Simulation summary

Solute In atoms in hexagonal Pd2Si [P-62m] (Δμi ≤ 0 and vacancy E_f ≥ 0 as the only bounds on the rich limits, no limits from other compounds) was studied in PBEsol on r²SCAN geometries (remark: the same calculation in r2SCAN missed its lab check; this route is in doubt), where its Pd-rich equilibrium activation enthalpy of diffusion via V_Pd, with its most stable site as the zero of energy equals 5.59 eV and its activation energy for Pd-vacancy-mediated diffusion at equilibrium under Si-rich conditions, referenced to the most stable site equals 1.75 eV.